First-principles data

compound	space group	functional	result
C16H18FNO2	C2	r²SCAN+rVV10	E<sub>f</sub> -0.2 eV/atom
C11H10N2O	Cc	r²SCAN+rVV10	main component V<sub>zz</sub> of the EFG tensor at O -14.1 ×10²¹ V/m²; electric field gradient asymmetry η at the oxygen nucleus 0.28; unsigned quadrupole coupling constant (QCC) of O 8.74 MHz; maximum oxygen nuclear quadrupole resonance (NQR) frequency 2.58 MHz